Computed values

r2SCAN+rVV10 run on Li2Ta4O11 (space group R-3c) finished: calculated band gap = 3.98 eV
PBE0 run on corundum-type Tl2O3 finished: calculated band gap = 0.62 eV [experimental value: Tl2O3 (Ia-3): band gap 1.4 eV (degenerate n-type)]